Simulation summary

DFT (r2SCAN) gives YCoC2 (Amm2) an enthalpy of formation of -0.5 eV/atom. DFT (PBEsol) predicts that RbNaS (P-6m2) has an enthalpy of formation of -1.0 eV/atom. r²SCAN+D3(BJ)-ATM predicts that Zn2TaN3 (Cmc21) has an enthalpy of formation of -0.7 eV/atom. r²SCAN+SOC predicts that CsTlCu2Br2Cl2 (C2) has an enthalpy of formation of -1.0 eV/atom. RPA@r²SCAN predicts that PdZnF4 (I-4) (remark: doubtful: it includes the strain energy of another functional's geometry) has an enthalpy of formation of -1.8 eV/atom. hybrid DFT (HSE06) gives Pd2Cd5Ag (Cmmm) an enthalpy of formation of -0.3 eV/atom. hybrid DFT (HSE06) gives Cu2FeSiS4 (I-42m) (remark: not the ground state) an enthalpy of formation of -0.7 eV/atom. PET-OMat-S+D3(BJ) (machine-learned potential) predicts that MgCd2HgS4 (Amm2) has an enthalpy of formation of -0.8 eV/atom. PET-OMAD-S+D3(BJ) (machine-learned potential) gives ScSbSe3 (P21/m) an enthalpy of formation of -0.9 eV/atom. r²SCAN+SOC predicts that HfZr3CN2 (Imm2) has an enthalpy of formation of -1.4 eV/atom. BEEF-vdW gives KGaTe2 (I4/mcm) an enthalpy of formation of -0.7 eV/atom. rev-vdW-DF2 predicts that Rh3Sn (I4/mmm) (remark: doubtful: it includes the strain energy of another functional's geometry) has an enthalpy of formation of -0.1 eV/atom.